Task: estimate the r2SCAN+rVV10 result for an isolated sheet of Bi2SSe2 (parallel bilayer, Se-on-Bi stacking).
Answer: EA 5.01 eV

Task: estimate the PBE+D3(BJ) result for an isolated sheet of titanium(IV) selenide (180°-twisted bilayer, Se-on-Se stacking).
Answer: IP 5.96 eV

Q: What does GGA-PBEsol give for Pt2NiPdSi2 (P-4m2) (2 + 2 superlattice)?
A: The D(E) averaged from about 0.4 eV below to about 0.4 eV above EF is 0.424 states/eV per atom.

Task: estimate the HSEsol result for an isolated sheet of plumbous iodide.
Answer: IP 6.99 eV

Task: estimate the PET-OMat-S (machine-learned potential) result for TaCo2Al (P4/mmm).
Answer: volume per atom 12.9 A^3/atom

Q: What does PBE+D3 give for a sheet of Ge2P2Te (two layers, turned 180°, P over a deeper P)?
A: The D(E) averaged from about 0.2 eV below to about 0.2 eV above EF is 0.381 states/eV per atom.

Q: What does rev-vdW-DF2 give for an isolated sheet of tungsten(IV) selenide (bilayer, one layer rotated by 180°, Se directly above W)?
A: The EA is 3.90 eV.

Q: What does GGA-PBEsol give for Ga2Al2SiCO2 (P3m1, #156) (SL with (m, n) = (1, 1))?
A: The D(E) averaged from about 0.4 eV below to about 0.4 eV above EF is 0.260 states/eV per atom.

Q: What does GGA-PBE give for MgCd3Se4 (P-43m, #215)?
A: The formation energy per atom is -0.78 eV/atom.

Task: estimate the PBE+D3(BJ) result for a sheet of CdInAlS4 (two layers, parallel, S over a deeper S) (remark: doubtful).
Answer: IP 5.06 eV

Task: estimate the MACE-MPA-0 (machine-learned potential) result for Co2Ni2SiGe3 (Pm, #6) (SL with (m, n) = (1, 1)).
Answer: formation energy per atom -0.34 eV/atom

Q: What does PET-OMat-S (machine-learned potential) give for NbW2CrAs2 (P4mm, #99)?
A: The volume per atom is 15.8 A^3/atom.